NaPdInF6 (P-31c) by r2SCAN -> spontaneous magnetization 0.18 T
BaAu2GaSn (P4/nmm) by r2SCAN -> unscreened Drude plasma frequency ħω_p 4.67 eV, smallest eigenvalue of the unscreened plasma frequency tensor 4.02 eV, lowest plasmon energy 10.86 eV, LSPR quality factor −ε′/ε″ (λ = 633 nm) 0.35, fraction of incident sunlight absorbed by an opaque specimen 39 %, visible light transmittance of a 10 nm film 28 %